Calculated properties

* SrMnF5 (space group C2/c): r2SCAN+U electron DOS mass m$_{de}$ 10 m_0, effective density of states for electrons at T = 300 K 8e+20 per cm³, energy separation to the next conduction band of the same spin 1.95 eV, hole eff. mass 9.6 m_0, hole density-of-states effective mass 9.0 m_0, effective density of states at the valence band edge at 300 K 6.8e+20 per cm³
* Ca$_3$BN$_3$ (space group P6$_3$/m, #176): DFT (r2SCAN) electron DOS mass m$_{de}$ 0.44 m_0, effective density of states for electrons at T = 300 K 7.2e+18 per cm³, energy offset of the second conduction band from the first 1.01 eV, hole eff. mass 3.0 m_0, hole density-of-states effective mass 3.1 m_0, effective density of states at the valence band edge at 300 K 1.4e+20 per cm³
* Mg$_3$Mn$_5$O$_4$(BO$_3$)$_4$ (space group P1, #1): r2SCAN+U electron DOS mass m$_{de}$ 5.7 m_0, effective density of states for electrons at T = 300 K 3.4e+20 per cm³, energy separation to the next conduction band of the same spin 0.10 eV, opposite-spin CB edge relative to the overall CB minimum 0.11 eV, hole eff. mass 5.9 m_0, hole density-of-states effective mass 4.0 m_0
* NaSmSiO$_4$ (space group Pnma, #62): DFT (r2SCAN) electron DOS mass m$_{de}$ 0.53 m_0, effective density of states for electrons at T = 300 K 9.8e+18 per cm³, energy offset of the second conduction band from the first 0.83 eV, hole eff. mass 3.2 m_0, hole density-of-states effective mass 6.4 m_0, effective density of states at the valence band edge at 300 K 4.1e+20 per cm³
* Y$_2$In$_3$NpTe$_6$ (space group C2/m, #12): r2SCAN+rVV10 electron DOS mass m$_{de}$ 2.1 m_0, effective density of states for electrons at T = 300 K 7.6e+19 per cm³, energy separation to the next conduction band of the same spin 0.03 eV, hole eff. mass 0.23 m_0, hole density-of-states effective mass 0.23 m_0, effective density of states at the valence band edge at 300 K 2.8e+18 per cm³
* Na$_2$Co$_2$TeO$_6$ (space group C2/m, #12): r2SCAN+U electron DOS mass m$_{de}$ 0.52 m_0, effective density of states for electrons at T = 300 K 9.5e+18 per cm³, energy separation to the next conduction band of the same spin 1.03 eV, hole eff. mass 17 m_0, hole density-of-states effective mass 19 m_0, effective density of states at the valence band edge at 300 K 2e+21 per cm³
* C$_{12}$H$_{10}$ClIN$_2$ (space group P$\bar{1}$, #2): r2SCAN+rVV10 electron DOS mass m$_{de}$ 8.1 m_0, effective density of states for electrons at T = 300 K 5.8e+20 per cm³, energy offset of the second conduction band from the first 0.08 eV, hole density-of-states effective mass 17 m_0, effective density of states at the valence band edge at 300 K 1.8e+21 per cm³, energy separation ΔE to the next valence band 0.06 eV
* C15H20N2O (space group Cc): r2SCAN+rVV10 electron DOS mass m$_{de}$ 6.5 m_0, effective density of states for electrons at T = 300 K 4.2e+20 per cm³, energy offset of the second conduction band from the first 0.00 eV, hole eff. mass 37 m_0, hole density-of-states effective mass 14 m_0, effective density of states at the valence band edge at 300 K 1.3e+21 per cm³
* Li$_2$SrNiH$_8$ (space group P$\bar{3}$m1, #164): DFT (r2SCAN) electron DOS mass m$_{de}$ 1.0 m_0, effective density of states for electrons at T = 300 K 2.5e+19 per cm³, energy offset of the second conduction band from the first 2.17 eV, hole eff. mass 0.60 m_0, hole density-of-states effective mass 0.60 m_0, effective density of states at the valence band edge at 300 K 1.2e+19 per cm³
* SrAgF$_4$ (space group C2/m, #12): DFT (r2SCAN) electron DOS mass m$_{de}$ 22 m_0, effective density of states for electrons at T = 300 K 2.6e+21 per cm³, energy separation to the next conduction band of the same spin 3.36 eV, hole eff. mass 17 m_0, hole density-of-states effective mass 14 m_0, effective density of states at the valence band edge at 300 K 1.3e+21 per cm³
* ErTaO4 (space group C2/c): DFT (r2SCAN) electron DOS mass m$_{de}$ 3.1 m_0, effective density of states for electrons at T = 300 K 1.4e+20 per cm³, energy offset of the second conduction band from the first 0.08 eV, hole eff. mass 2.3 m_0, hole density-of-states effective mass 2.8 m_0, effective density of states at the valence band edge at 300 K 1.2e+20 per cm³
* CaI$_2$·6H$_2$O (space group P321, #150): r2SCAN+rVV10 electron DOS mass m$_{de}$ 0.38 m_0, effective density of states for electrons at T = 300 K 5.9e+18 per cm³, energy offset of the second conduction band from the first 1.69 eV, hole eff. mass 1.0 m_0, hole density-of-states effective mass 7.9 m_0, effective density of states at the valence band edge at 300 K 5.6e+20 per cm³
* Cs$_2$MnCl$_5$ (space group I4mm, #107): r2SCAN+U+rVV10 electron DOS mass m$_{de}$ 4.0 m_0, effective density of states for electrons at T = 300 K 2e+20 per cm³, energy separation to the next conduction band of the same spin 4.15 eV, opposite-spin CB edge relative to the overall CB minimum 2.45 eV, hole eff. mass 2.1 m_0, hole density-of-states effective mass 1.3 m_0
* Mn1 O12 P3 Ti1 Zn1 (space group Cc): r2SCAN+U electron DOS mass m$_{de}$ 2.9 m_0, effective density of states for electrons at T = 300 K 1.3e+20 per cm³, energy separation to the next conduction band of the same spin 0.33 eV, opposite-spin CB edge relative to the overall CB minimum 0.98 eV, hole eff. mass 3.2 m_0, hole density-of-states effective mass 2.2 m_0
* LiScVO4 (space group Imma): r2SCAN+U electron DOS mass m$_{de}$ 1.6 m_0, effective density of states for electrons at T = 300 K 5e+19 per cm³, energy separation to the next conduction band of the same spin 0.08 eV, hole eff. mass 4.6 m_0, hole density-of-states effective mass 12 m_0, effective density of states at the valence band edge at 300 K 1.1e+21 per cm³
* KPb$_2$PuBr$_8$ (space group P2/m, #10): r2SCAN+rVV10 electron DOS mass m$_{de}$ 6.2 m_0, effective density of states for electrons at T = 300 K 3.8e+20 per cm³, energy separation to the next conduction band of the same spin 0.04 eV, opposite-spin CB edge relative to the overall CB minimum 1.36 eV, hole density-of-states effective mass 19 m_0, effective density of states at the valence band edge at 300 K 2.1e+21 per cm³
* NH$_4$AgWS$_4$ (space group I$\bar{4}$, #82): r2SCAN+rVV10 electron DOS mass m$_{de}$ 1.9 m_0, effective density of states for electrons at T = 300 K 6.8e+19 per cm³, energy offset of the second conduction band from the first 0.07 eV, hole eff. mass 2.0 m_0, hole density-of-states effective mass 8.6 m_0, effective density of states at the valence band edge at 300 K 6.3e+20 per cm³
* NaCl-type lanthanum monophosphide: HSE06 with spin–orbit coupling electron DOS mass m$_{de}$ 0.45 m_0, effective density of states for electrons at T = 300 K 7.6e+18 per cm³, hole eff. mass 0.33 m_0, hole density-of-states effective mass 0.54 m_0, effective density of states at the valence band edge at 300 K 9.9e+18 per cm³
* RbNa$_3$Au$_2$Sb$_2$ (space group Pm, #6): r2SCAN+rVV10 electron DOS mass m$_{de}$ 0.30 m_0, effective density of states for electrons at T = 300 K 4.1e+18 per cm³, energy offset of the second conduction band from the first 0.93 eV, hole eff. mass 1.1 m_0, hole density-of-states effective mass 2.1 m_0, effective density of states at the valence band edge at 300 K 7.8e+19 per cm³
* MnRhSnO$_6$ (space group P4$_2$nm, #102): r2SCAN+U electron DOS mass m$_{de}$ 7.8 m_0, effective density of states for electrons at T = 300 K 5.4e+20 per cm³, energy separation to the next conduction band of the same spin 0.00 eV, opposite-spin CB edge relative to the overall CB minimum 1.00 eV, hole eff. mass 4.2 m_0, hole density-of-states effective mass 6.7 m_0
* BaFe$_2$Nb$_2$(PO$_4$)$_6$ (space group R3, #146): r2SCAN+U electron DOS mass m$_{de}$ 15 m_0, effective density of states for electrons at T = 300 K 1.5e+21 per cm³, energy separation to the next conduction band of the same spin 0.01 eV, opposite-spin CB edge relative to the overall CB minimum 0.00 eV, hole eff. mass 14 m_0, hole density-of-states effective mass 8.8 m_0
* K$_2$HfCl$_2$F$_4$ (space group C2/m, #12): DFT (r2SCAN) electron DOS mass m$_{de}$ 5.4 m_0, effective density of states for electrons at T = 300 K 3.1e+20 per cm³, energy offset of the second conduction band from the first 0.04 eV, hole eff. mass 18 m_0, hole density-of-states effective mass 18 m_0, effective density of states at the valence band edge at 300 K 1.9e+21 per cm³
* tungsten(V) fluoride (space group C2/c, #15): r2SCAN+U+rVV10 electron DOS mass m$_{de}$ 11 m_0, effective density of states for electrons at T = 300 K 9.4e+20 per cm³, energy separation to the next conduction band of the same spin 0.49 eV, opposite-spin CB edge relative to the overall CB minimum 0.48 eV, hole eff. mass 7.3 m_0, hole density-of-states effective mass 8.0 m_0
* LaSbO$_2$Se (space group Cmcm, #63): DFT (r2SCAN) electron DOS mass m$_{de}$ 1.0 m_0, effective density of states for electrons at T = 300 K 2.6e+19 per cm³, energy offset of the second conduction band from the first 0.44 eV, hole eff. mass 1.2 m_0, hole density-of-states effective mass 3.1 m_0, effective density of states at the valence band edge at 300 K 1.4e+20 per cm³
* C$_{13}$H$_{11}$Cl$_2$NO$_2$S (space group P$\bar{1}$, #2): r2SCAN+rVV10 electron DOS mass m$_{de}$ 2.6 m_0, effective density of states for electrons at T = 300 K 1e+20 per cm³, energy offset of the second conduction band from the first 0.14 eV, hole eff. mass 11 m_0, hole density-of-states effective mass 8.2 m_0, effective density of states at the valence band edge at 300 K 5.9e+20 per cm³
* C$_{10}$H$_8$F$_2$O$_2$ (space group P$\bar{1}$, #2): r2SCAN+rVV10 electron DOS mass m$_{de}$ 10 m_0, effective density of states for electrons at T = 300 K 8.4e+20 per cm³, energy offset of the second conduction band from the first 0.31 eV, hole eff. mass 13 m_0, hole density-of-states effective mass 11 m_0, effective density of states at the valence band edge at 300 K 9.1e+20 per cm³
* YPuO$_4$ (space group P4/mmm, #123): DFT (r2SCAN) electron DOS mass m$_{de}$ 1.2 m_0, effective density of states for electrons at T = 300 K 3.1e+19 per cm³, energy separation to the next conduction band of the same spin 0.09 eV, opposite-spin CB edge relative to the overall CB minimum 1.11 eV, hole eff. mass 3.1 m_0, hole density-of-states effective mass 3.7 m_0
* TmMoO$_4$Cl (space group C2/m, #12): DFT (r2SCAN) electron DOS mass m$_{de}$ 1.5 m_0, effective density of states for electrons at T = 300 K 4.8e+19 per cm³, energy offset of the second conduction band from the first 0.33 eV, hole eff. mass 1.6 m_0, hole density-of-states effective mass 9.2 m_0, effective density of states at the valence band edge at 300 K 7e+20 per cm³
* Ba$_2$YScTe$_5$ (space group Cmc2$_1$, #36): r2SCAN+rVV10 electron DOS mass m$_{de}$ 0.52 m_0, effective density of states for electrons at T = 300 K 9.5e+18 per cm³, energy offset of the second conduction band from the first 0.44 eV, hole eff. mass 0.45 m_0, hole density-of-states effective mass 0.53 m_0, effective density of states at the valence band edge at 300 K 9.7e+18 per cm³
* AlCrF$_6$ (space group R$\bar{3}$, #148): r2SCAN+U electron DOS mass m$_{de}$ 6.0 m_0, effective density of states for electrons at T = 300 K 3.7e+20 per cm³, energy separation to the next conduction band of the same spin 0.17 eV, opposite-spin CB edge relative to the overall CB minimum 1.04 eV, hole eff. mass 6.2 m_0, hole density-of-states effective mass 7.6 m_0
* CeB$_{12}$H$_{12}$ (space group P31c, #159): DFT (r2SCAN) electron DOS mass m$_{de}$ 5.3 m_0, effective density of states for electrons at T = 300 K 3.1e+20 per cm³, energy separation to the next conduction band of the same spin 0.00 eV, opposite-spin CB edge relative to the overall CB minimum 0.23 eV, hole eff. mass 26 m_0, hole density-of-states effective mass 13 m_0
* C9H14BrN (space group P21): r2SCAN+rVV10 electron DOS mass m$_{de}$ 2.9 m_0, effective density of states for electrons at T = 300 K 1.2e+20 per cm³, energy offset of the second conduction band from the first 0.32 eV, hole eff. mass 2.7 m_0, hole density-of-states effective mass 7.9 m_0, effective density of states at the valence band edge at 300 K 5.6e+20 per cm³